## Pb2ZnWO6 [I4/m], at 12 GPa
r²SCAN results
calculated energy gap: 2.57 eV

## GdAgO2 [P6_3/mmc, no. 194]
HSE results
calculated energy gap: 3.93 eV

## Pb4GeS4Se [R3m], on the lattice of Sn4GeS4Se
GGA-PBEsol results
calculated energy gap: 0.00 eV

## Ag2Zn2AlGaSe6 [P1, no. 1]
r²SCAN results
calculated energy gap: 0.79 eV

## Ni2Ge2TeSe [P21], on the lattice of Pt2Ge2TeSe
HSE results
calculated energy gap: 0.00 eV

## Zr3Pd2Cu [Cmmm, no. 65]
LDA results
calculated energy gap: 0.00 eV

## LaRuIrAsP [C222, no. 21]
LDA results
calculated energy gap: 0.00 eV

## MoZrCN [P4mm, no. 99]
LDA results
calculated energy gap: 0.00 eV

## SrAsH [R3m, no. 160], biaxially strained by -0.75% in the (0001) plane
r²SCAN+rVV10 results
calculated energy gap: 0.87 eV

## H4CoO2Br2 [C2/m, no. 12]
M08-SO results
remark: doubtful: the cells may differ in a second way, such as a distortion that only some of them made, so their differences needn't come from the stated change
calculated energy gap: 6.76 eV

## cinnabar-type mercuric telluride, -3.6% uniaxial strain parallel to [0001]
GGA-PBEsol results
calculated energy gap: 0.32 eV
lab value: unstrained HgTe (F-43m): band gap 0.0 eV (300 K)

## Y4Au4SiGe3 [Cm], +2.4% biaxial strain in the (010) plane
r²SCAN results
calculated energy gap: 0.00 eV

## ordered Ga0.875Al0.125Te [P3m1, no. 156]
HSE06+D3(BJ) results
calculated energy gap: 0.67 eV

## C7H9NO2Se [P1]
r²SCAN+D3(BJ) results
remark: doubtful: the cell isn't fully relaxed
calculated energy gap: 4.36 eV

## Ta4CoAl3 [Cm, no. 8]
HSE results
calculated energy gap: 0.00 eV

## beryllia (BeO) [P4_2/mnm, no. 136], biaxially strained by +1% in the (001) plane, cell otherwise fixed
PBE0@PBE results
calculated energy gap: 9.61 eV
lab value: unstrained BeO (adamantine): band gap 10.5 eV (300 K)